At the r²SCAN+rVV10 level, methoxo(methyl)bis(methylcyclopentadienyl)hafnium adsorbed on amorphous SiO2 with 4.1 OH per nm² (1.45 nm² cell) (remark: one patch of a glass that a learned potential made; the reference surface relaxed to a lower form; the slab has a lower form) shows a shortest distance from the molecule's O to the surface's H of 1.56 Å, a maximum relative elongation of the molecule's Hf–O bonds on adsorption of 4 % and a net Bader charge of the adsorbed molecule of 0.09 e.

At the ωB97M-V//r²SCAN+rVV10 level, the reaction Zn(CH3)2(g) + H* → ZnCH3* + CH4(g) (exchange with a surface group; the molecule's C atom bonds to the surface group's H atom, and the rest of the molecule stays on the surface) at a surface P atom on H-covered In0.5Ga0.5P(001)-2×2 (one H on each dimer, 1.28 nm² cell) (remark: not checked against measurements; one random arrangement of the alloy) shows a forward reaction barrier from the adsorbed state of 1.26 eV, a TS energy vs. separated reactants of 0.66 eV, a reverse reaction barrier relative to the adsorbed product state of 1.86 eV and an E_a,overall incl. desorption (largest energy increase from any state to a later one) of 1.26 eV.

At the RPBE-D3//r²SCAN+rVV10 level, OH adsorbed on amorphous Al2O3 with 7.2 OH per nm² (coverage 0.90 per nm², reacted: OH2 (with H from the surface, on Al)) (remark: not checked against measurements; one small patch, and a learned potential made the glass; the surface is metastable, as it has a lower form; other products may be lower) shows an adsorption energy with surface reaction, referenced to the gas-phase molecule (exothermic negative) of -1.42 eV.

At the scalar-relativistic r²SCAN level, an isolated system of one neutral yttrium atom and one neutral rhenium atom (spin-polarized (unrestricted), lowest state found) shows a ⟨S²⟩ at 1.4 Å of 0.00, a ⟨S²⟩ at 1.5 Å of 0.00, a ⟨S²⟩ at 1.6 Å of 0.00, a ⟨S²⟩ at 1.8 Å of 2.02, a ⟨S²⟩ at 2 Å of 2.24 and a ⟨S²⟩ at 2.2 Å of 2.34.